1. tetragonal (P42/nmc) ZrO2 with La on 6.25% of the cation sites and H on 3.12% of the anion sites, stress-free, one quasi-random Zr30La2O62H2 cell: DFT-LDA (remark: the same calculation in r2SCAN+rVV10 missed its lab check) one third of the trace of the static dielectric tensor at fixed strain 40.0, lowest principal clamped static permittivity ε^S 23.0, median principal value of the static relative permittivity tensor, constant strain 43.8, highest principal static k value at fixed strain 53.1
2. Dy-doped monoclinic Hf0.5Zr0.5O2 (P21/c) with Dy on 12.5% of cation sites and charge-compensating vacancies on 3.12% of O sites, zero pressure, one Hf14Zr14Dy4O62 SQS: r2SCAN+rVV10 one third of the trace of the static dielectric tensor at fixed strain 18.2, lowest principal clamped static permittivity ε^S 15.6, median principal value of the static relative permittivity tensor, constant strain 18.7, highest principal static k value at fixed strain 20.3
3. tetragonal P42/nmc phase of HfO2 with Sc on 6.25% of the cation sublattice, 1.56% of O sites vacant for charge compensation and a further 1.56% vacant without compensation, zero pressure, one Hf30Sc2O62 SQS: DFT-LDA (remark: the same calculation in r2SCAN+rVV10 missed its lab check; the tetragonal cell is distorted, and is tetragonal only on average) one third of the trace of the static dielectric tensor at fixed strain 31.5, lowest principal clamped static permittivity ε^S 20.8, median principal value of the static relative permittivity tensor, constant strain 31.6, highest principal static k value at fixed strain 42.2
4. Ga-doped monoclinic ZrO2 (P21/c) with Ga on 12.5% of cation sites and charge-compensating vacancies on 3.12% of O sites, Zr28Ga4O62 SQS supercell, one configuration, matched to the polar phase's (001) plane at -2% biaxial strain, own lowest-energy orientation: r2SCAN meta-GGA (remark: not checked against measurements) one third of the trace of the static dielectric tensor at fixed strain 19.3, static permittivity normal to the film at fixed strain, with its long axis along the film's normal and its twofold axis in the film's plane 17.0, ε_∞ (mean) 4.78, lowest principal clamped static permittivity ε^S 16.6, median principal value of the static relative permittivity tensor, constant strain 20.0, highest principal static k value at fixed strain 21.3
5. Ti-doped t-ZrO2 (P42/nmc, 6.25% Ti on cation sites), Zr30Ti2O64 SQS supercell, one configuration, matched to the polar phase's (111) plane at 0% biaxial strain, own lowest-energy orientation: DFT-LDA (remark: the same calculation in r2SCAN+rVV10 missed its lab check) one third of the trace of the static dielectric tensor at fixed strain 43.6, static ε_zz at fixed strain, z along the film normal and the fourfold axis at about 55° to z 37.5, lowest principal clamped static permittivity ε^S 20.8, median principal value of the static relative permittivity tensor, constant strain 44.2, highest principal static k value at fixed strain 65.6
6. In-doped monoclinic ZrO2 (P21/c) with In on 12.5% of cation sites and charge-compensating vacancies on 3.12% of O sites, zero pressure, one Zr28In4O62 SQS: r2SCAN meta-GGA one third of the trace of the static dielectric tensor at fixed strain 19.1, lowest principal clamped static permittivity ε^S 16.5, median principal value of the static relative permittivity tensor, constant strain 19.6, highest principal static k value at fixed strain 21.2
7. ZrO2 in the monoclinic P21/c phase with cation-site fractions of 3.12% Y and 3.12% Sc and a compensating O-site vacancy fraction of 1.56%, zero pressure, one Zr30YScO63 SQS: DFT-LDA one third of the trace of the static dielectric tensor at fixed strain 19.1, lowest principal clamped static permittivity ε^S 15.9, median principal value of the static relative permittivity tensor, constant strain 19.9, highest principal static k value at fixed strain 21.6
8. Hf0.5Zr0.5O2:Ca (Pca2₁, 3.12% cation-site substitution, 1.56% of O sites vacant for charge balance), (111) epitaxial film, +1% biaxial strain, alloy modeled by one Zr16Hf15CaO63 SQS: DFT (PBEsol) (remark: not checked against measurements) one third of the trace of the static dielectric tensor at fixed strain 25.4, κ along the surface normal of the film (static, fixed strain) 25.0, ε_∞ (mean) 5.26, long-axis (a) static dielectric constant, strain-clamped 21.9, ε_22^S (static) 27.5, ε_cc(0) at fixed strain, c being the polar axis 26.8